First-principles data

SnCdO2 (P4mm) (on the lattice of SnZnO2) was studied in PBE+D3(BJ), where its mean electron effective mass equals 0.34 electron masses.

A sheet of GaS was studied in PBEsol, where its mean electron effective mass equals 0.52 electron masses.

LaYAl2O6 (I-42m, No. 121) (+3% equibiaxial strain in (100)) was studied in PBE, where its mean electron effective mass equals 0.66 electron masses.

Within r2SCAN, ordered Zr0.75Ti0.25O2 (Amm2, No. 38) (under 12 GPa pressure) (remark: doubtful) is found to have a mean electron effective mass of 1.33 electron masses.